Computed values

According to PBE, a (11-20)-oriented hexagonal La2O3 surface (film thickness 7.8 Å) has an ionization energy of 3.9 eV. At the PBEsol+D3 level, a (11-20)-oriented ordered Mg0.5Zn0.5O surface (P3m1) (film thickness 6.6 Å) shows an ionization energy of 5.6 eV. At the HSE06 level, a (11-20)-oriented InGaPAs surface (R3m) (film thickness 4.0 Å) shows an ionization energy of 5.8 eV. At the LDA level, a (11-20)-oriented ordered In0.5Al0.5N surface (P3m1) (film thickness 10.0 Å) shows an ionization energy of 5.5 eV. According to r2SCAN, a (1 1 0)-oriented cubic double perovskite Ba2YNbO6 surface (film thickness 5.9 Å) has an ionization energy of 5.2 eV. When Nb2O5 (phase not stated) is measured, the ionisation energy is 7.79 eV. At the HSE06@PBE level, a (0 1 0)-oriented Nb2O5 surface (Pmmn) (film thickness 19.3 Å) shows an ionization energy of 7.0 eV. At the HSE06@PBE level, a (1 0 0)-oriented beta-Ga2O3 surface (film thickness 12.1 Å) shows an ionization energy of 8.4 eV. According to HSE06@PBE, a (10-10)-oriented AlInO3 surface (P63/mmc) (film thickness 5.7 Å) has an ionization energy of 7.2 eV. According to PBE, a (10-10) film of LiCl (about 14 Å thick, with Br for the outermost Cl) has an ionization energy of 6.8 eV. According to LDA, a (0 1 0)-oriented Bi2Se3 surface (Pnma) (film thickness 6.2 Å) has an ionization energy of 4.9 eV. According to r2SCAN, the (10-11) surface of SnSb2S2Te2 (R-3m) (3.5 Å film) has an ionization energy of 4.6 eV. When TiO2 (anatase, I41/amd) is measured, the ionisation energy is 7.3 eV (valence band maximum relative to vacuum). According to PBE, a (1 0 0)-oriented columbite TiO2 surface (film thickness 4.5 Å) has an ionization energy of 7.9 eV. At the HSEsol level, the (11-20) surface of GaAl4Sb5 (R3m) (8.7 Å film) shows an ionization energy of 5.3 eV. At the LDA level, a (0 1 0)-oriented ordered NbAs0.5P0.5 surface (Imm2) (film thickness 3.4 Å) shows an ionization energy of 5.1 eV. In the lab, GaN (P63mc) shows an ionisation energy of 7.5 eV (p-type; sum of electron affinity and band gap). According to PBE, a (10-10)-oriented wurtzite GaN surface (film thickness 11.2 Å) has an ionization energy of 5.7 eV. At the PBEsol level, a (11-20)-oriented Ba2OS surface (R-3m) (film thickness 6.2 Å) shows an ionization energy of 3.6 eV.